First-principles data

perovskite SrTiO3, (001) film at +2% biaxial strain, space group Ima2, pseudocubic axes a ≤ b by r2SCAN+rVV10 (remark: this method missed its lab check; the cell is polar, so this may be a frozen ferroelectric's response; r2SCAN+rVV10 missed a lab check of how strain shifts anatase's soft mode; omits the quantum motion that keeps real SrTiO3 non-polar) -> wavenumber of the soft transverse optical phonon polarised along a 51 cm⁻¹, soft-mode frequency along the b axis 51 cm⁻¹, soft-mode frequency along the c axis 145 cm⁻¹, soft-mode fraction of the ionic dielectric tensor component ε_ion,aa 0.24, relative weight of the soft mode in the phonon part of the permittivity (E ∥ b) 0.23, Δε_soft/ε_ion along c 0.49